Simulation summary

Crystal; Symmetry; System; Functional; Remark; Result
Co₂Ge₃O₈; C2/m; (100) surface, 9.5 Å film; r2SCAN+rVV10; -; magnetic moment per atom 0.46 Bohr magnetons per atom
Au₄MgSi₃Sr₂; P4̄m2; silicon-site germanium (4-fold site), 1 in 12; r2SCAN+rVV10; -; substitutional energy -0.16 eV
CoF₅Y; C2/c; fluorine-site oxygen (2-fold site), 1 in 20; hybrid DFT (HSE06); doubtful; theoretical largest spacing between adjacent energy levels near the Fermi level 3.119 eV
Cu₄S₃Sb₄SeTe₄; Pm; -; rev-vdW-DF2; -; ΔH_f -0.12 eV/atom
ReSTe; I4̄m2; rhenium-site ruthenium, 1 in 8; hybrid DFT (HSE06); doubtful: it includes the strain energy of another functional's geometry; substitutional energy 0.58 eV
Ba₃BiNaO₆; R3̄c; oxygen-site fluorine, 1 in 24; DFT-PBEsol; -; "cell spin magnetic moment 1 μ_B; highest spin moment of any atom 0.167 μ_B"
SrCaAuAg; F-43m; -; HISS; -; "electronic DOS in a window of about ±0.2 eV centered on the Fermi energy 0.596 states/eV per atom; average Fermi velocity 7.351 10⁵ m/s"
N₈Sc₃Zr₅; R3̄m; neutral vacant scandium site, 32-atom cell, from the pure elements; MACE-MPA-0 (machine-learned potential); -; E_f 4.08 eV
SrAs; Immm; neutral As vacancy, 32-atom cell, Sr-rich; DFT (r2SCAN); -; E_f -0.47 eV
AlAu₃CuGa₃Zr₄; R3m; -; DFT (r2SCAN); -; ΔH_f -0.59 eV/atom
Al₃As₃InSb; R3m; (112̄0) surface, 6.3 Å film; DFT-PBEsol; -; surface energy 0.68 J/m^2
Pb₃Se₂Te; P2/m; -; SCAN; doubtful: it includes the strain energy of another functional's geometry; ΔH_f -0.52 eV/atom